PBE run on perovskite cesium cadmium fluoride finished: static dielectric constant κ = 9.6
PET-OMat-S (machine-learned potential) run on tetragonal HfZrGe₂O₈ in I4̄, neutral hafnium-on-germanium antisite defect (site 2 of 2), 24-atom supercell, elemental reference states finished: formation enthalpy = -5.11 eV
rev-vdW-DF2 run on 2H-tantalum disulfide, neutral tantalum-site vacancy, 24-atom simulation cell, Ta-rich chemical potentials finished: formation enthalpy = 5.50 eV
PET-OMAD-S (machine-learned potential) run on rhombohedral AlCu intermetallic in R3̄m, neutral copper-site vacancy, 32-atom simulation cell, Al-rich chemical potentials finished: formation enthalpy = 0.81 eV
r2SCAN run on B20 CoSi in P213, (001) surface, 11.1 Å film (remark: doubtful: it includes the strain energy of another functional's geometry) finished: surface energy = 2.13 J m-2
HSE06@PBE run on WSeTe in Pm, sheet, 1 layer finished: IP = 4.96 eV
PBE run on HfTiGeSi3 in C2, (100) surface, 4.3 Å film finished: mean nearest-neighbour distance = 2.483 Å, film thickness measured between the outermost atomic centers = 2.762 Å, minimum nearest-neighbour distance = 2.401 Å
PBEsol run on B2 PtAl in Pm-3m, (110) surface, 13.0 Å film finished: mean nearest-neighbour distance = 2.599 Å, film thickness measured between the outermost atomic centers = 10.92 Å, minimum nearest-neighbour distance = 2.522 Å
WC run on (111)-oriented fluorite-type cobalt disilicide surface, d_slab = 12.3 Å finished: average DOS within approximately ±0.2 eV of the Fermi level = 0.517 states/eV per atom
HSE06 run on Bi3Sb3Se3Te5S, sheet finished: theoretical energy gap = 1.20 eV
SCAN run on rhombohedral indium gallium phosphide (InGa₃P₄) in R3m, tellurium incorporated on the phosphorus sublattice (site 1 of 4), 1/16 substitution (remark: doubtful: it includes the strain energy of another functional's geometry) finished: substitution energy = 1.68 eV
PET-MAD-S 1.6 (machine-learned potential) run on WMo3N4 in P-3m1, Nb substituting for W, 1 in 4 finished: substitution energy = -1.93 eV
SevenNet-0 (machine-learned potential) run on tetragonal calcium magnesium hafnium phosphide (CaMgHf₂P₄) in P4/mmm, neutral calcium-site vacancy, 32-atom supercell, elemental reference states finished: formation enthalpy = 3.02 eV
PBE run on (001)-oriented bcc iron surface in Im3̄m, d_slab = 9.9 Å finished: mean nearest-neighbour distance = 2.453 Å, film thickness measured between the outermost atomic centers = 8.575 Å, minimum nearest-neighbour distance = 2.445 Å
PBEsol run on orthorhombic indium aluminum phosphide (In₃Al₂P₅) in Imm2 finished: a = 4.037 Å, unit-cell parameter b = 20.17 Å, c lattice constant = 5.705 Å
PBE+D3(BJ) run on tetragonal magnesium cadmium fluoride (MgCdF₄) in P4/mmm (remark: doubtful: it includes the strain energy of another functional's geometry) finished: enthalpy of mixing ΔH_mix from the Fm3̄m end members CdF₂ and MgF₂ = 33.52 meV atom⁻¹